Within MACE-MPA-0 (machine-learned potential), YScTaNbO8 (P2) is found to have a volume per atom of 12.6 Å³ per atom. Within r2SCAN, Pb7Ir3 (Im-3m) (with the lattice vectors of Ir3Sn7) is found to have a DOS within ~0.4 eV of EF of 0.422 states/eV per atom.